DFT results

single W adatom on Mo(110) with Mn in a quarter of its top layer / transition-state theory on RPBE with PBEsol's prefactor (remark: not checked against measurements; the added element's arrangement is assumed; the prefactor is assumed, and may be tenfold off) / per-path rate constant for adatom exchange with a surface atom at 25 °C: 1.5e-17 s⁻¹ / per-path rate constant for adatom exchange with a surface atom at 100 °C: 1.1e-11 s⁻¹ / per-path rate constant for adatom exchange with a surface atom at 250 °C: 5.2e-05 s⁻¹ / per-path rate constant for adatom exchange with a surface atom at 400 °C: 0.26 s⁻¹
single Mo adatom on Al(111) with Sn in a quarter of its top layer / transition-state theory on RPBE (remark: not checked against measurements; the adatom is metastable, as it's lower once it enters or rearranges the surface; the adatom is partly embedded, or the surface buckles under it; the added element's arrangement is assumed; the prefactor is assumed, and may be tenfold off) / per-path rate constant for adatom exchange with a surface atom at 25 °C: 150000 s⁻¹ / per-path rate constant for adatom exchange with a surface atom at 100 °C: 6.5e+06 s⁻¹ / per-path rate constant for adatom exchange with a surface atom at 250 °C: 5e+08 s⁻¹ / per-path rate constant for adatom exchange with a surface atom at 400 °C: 6e+09 s⁻¹
single W adatom on Cu(100) with Ni in a quarter of its top layer / transition-state theory on RPBE with r2SCAN+rVV10's prefactor (remark: not checked against measurements; probably depends on the cell's size; functionals disagree on its spin; the added element's arrangement is assumed; the prefactor is assumed, and may be tenfold off) / per-path rate constant for adatom exchange with a surface atom at 25 °C: 1.6e+06 s⁻¹ / per-path rate constant for adatom exchange with a surface atom at 100 °C: 3.1e+07 s⁻¹ / per-path rate constant for adatom exchange with a surface atom at 250 °C: 9.1e+08 s⁻¹ / per-path rate constant for adatom exchange with a surface atom at 400 °C: 5.9e+09 s⁻¹
Co adatom on Ag(100) / transition-state theory on r2SCAN+rVV10 (remark: this method missed its lab check on barriers; the prefactor is assumed, and may be tenfold off) / per-path rate constant for adatom exchange with a surface atom at 25 °C: 19000 s⁻¹ / per-path rate constant for adatom exchange with a surface atom at 100 °C: 870000 s⁻¹ / per-path rate constant for adatom exchange with a surface atom at 250 °C: 6.9e+07 s⁻¹ / per-path rate constant for adatom exchange with a surface atom at 400 °C: 7.7e+08 s⁻¹